Calculated properties

Formula & Symmetry & System & Method & Remark & Result \\
\hline
a-Al$_{2}$O$_{3}$ on ($\bar{2}$01)-oriented β-Ga$_{2}$O$_{3}$ & - & O vacancy with added 2 H (charge +4; 2.5 Å into the β-Ga2O3 from the interface; nearest its centre are O at 1.6 Å, Ga at 1.8 Å and O at 1.9 Å) in a stack & PBEsol on HSE06 geometries & atoms' shifts narrowly missed their lab check; one small model of the interface; the glass has partly ordered; includes a wider rearrangement of the stack; atoms move off their sites; the passivant doesn't stay bonded at the defect & initial-state Ga 2p binding-energy shift caused by the defect (one atom 4.8 Å from the defect's centre) 0.97 eV; initial-state Ga 2p binding-energy shift caused by the defect (one atom 4.9 Å from the defect's centre) 0.97 eV \\
MgO & Fm-3m & Nb on Mg's site, net spin 1 μB at charge +2 and 2 μB at charge +1 & DD-r2SCAN & such values missed their lab check & relaxation energy (charge +2, from the geometry of charge +1) 1.34 eV; Huang Rhys factor (charge +2, from the geometry of charge +1) 16; effective phonon energy (charge +2, along the +2/+1 configuration coordinate) 82 meV; relaxation energy (charge +1, from the geometry of charge +2) 1.38 eV; Huang Rhys factor (charge +1, from the geometry of charge +2) 17; effective phonon energy (charge +1, along the +2/+1 configuration coordinate) 80 meV \\
W (tungsten) & Im$\bar{3}$m & random distribution of Ge on the W sublattice, N$_{defects}$/N$_{sites}$ = 3.0/100 & DFT (PBEsol) & - & typical distance from Ge to the nearest Ge 5.32 Å; typical distance from Ge to the nearest W 2.73 Å; typical distance from W to the nearest W 2.71 Å \\
a-HfO$_{2}$ functionalized with OH at 6.7 groups/nm² & - & surface Hf atom (bonded to 6 O, and to F of the adsorbate; 3.3 Å below the adsorbate-free surface's top heavy atom) beside intact adsorbed SF4, surface coverage 0.84 nm⁻² & HSE06 ΔSCF on r2SCAN+rVV10 geometries & its lab check passed, but had no case like this; one small patch, and a learned potential made the glass; its calibration, in a metal, may not carry over; less sure for a transition metal in a compound & core-level Hf 4f7/2 binding energy (from the vacuum level of the adsorbate-free surface, calibrated to one measured line) 20.87 eV \\
surface-hydroxylated α-Al$_{2}$O$_{3}$(0001) with bridge-bonded OH at an areal density of 15.3 nm⁻² & - & band of the Al-O stretch of O bonded to two Al and Ru (mixed with the Ru-O stretch of O bonded to two Al and Ru; one mode per cell) at the reacting site after the step O-H* + RuCp2 → O-Ru(C5H5)* + CpH, lateral cell size 1.4 nm² & rev-vdW-DF2 & the product may have lower forms & mean length of the stretching bonds 1.782 Å \\
amorphous In-Ga-Zn oxide (In:Ga:Zn = 1:1:2) & - & O atom (bonded to 1 In, 1 Ga and 1 Zn; 2.85 Å from the defect) at an O vacancy holding two H (charge 0; as two H on metals; the missing O was bonded to 1 Ga and 2 Zn; nearest metals Ga at 1.9 Å, Zn at 1.9 Å, Zn at 2.1 Å, Zn at 3.1 Å and Ga at 3.3 Å) & r2SCAN meta-GGA & such values missed their lab check; a learned potential made the glass & quadrupole coupling C_Q of ¹⁷O 5.71 MHz; field-gradient asymmetry η 0.60 \\
the gas-phase ligand exchange ReF6 + Zn(C2H5)2 → Re(C2H5)F5 + Zn(C2H5)F & - & - & transition-state theory with Eckart tunneling on PW6B95-D3(BJ)//ωB97X-D3(BJ) & not checked against measurements; strong spin-orbit coupling is left out & log10 of the rate constant in cm³ molecule⁻¹ s⁻¹ (100 °C, high-pressure limit) -20.1; log10 of the rate constant in cm³ molecule⁻¹ s⁻¹ (200 °C, high-pressure limit) -19.1; log10 of the rate constant in cm³ molecule⁻¹ s⁻¹ (300 °C, high-pressure limit) -18.5; log10 of the rate constant in cm³ molecule⁻¹ s⁻¹ (400 °C, high-pressure limit) -18.0 \\
gaseous PhCF3 & - & name: trifluoromethylbenzene & binary-encounter-Bethe (BEB) theory on G0W0 levels//ωB97X-D3(BJ) & not checked against measurements & electron-impact ionization rate coefficient (Maxwellian electrons, kT = 2 eV) 3.2e-16 m³/s; electron-impact ionization rate coefficient (Maxwellian electrons, kT = 3 eV) 2.7e-15 m³/s; electron-impact ionization rate coefficient (Maxwellian electrons, kT = 5 eV) 1.8e-14 m³/s; electron-impact ionization rate coefficient (Maxwellian electrons, kT = 10 eV) 1e-13 m³/s \\